Q: What does revTPSS give for interstitial F in Sc4SiS3 [I4/mmm]?
A: The binding energy (BE) of one additional F atom is 2.13 eV, the change in cell volume induced by one extra fluorine atom is 13.0 Å³ and the ΔM_tot of the cell on adding one F atom is 0.00 μB.

Q: What does r2SCAN give for CsSmGeS4 [P212121]?
A: The E_f is -1.50 eV atom⁻¹.

Task: estimate the HSE06 result for Na7Sr8Mn8PdH48 [P1].
Answer: calculated density 2.94 g/cm^3 and E_compound − E_competing phases 36 meV per atom

Q: What does r2SCAN give for Na2GeS3 [P21/c]?
A: The volume is 23.4 Å^3/atom.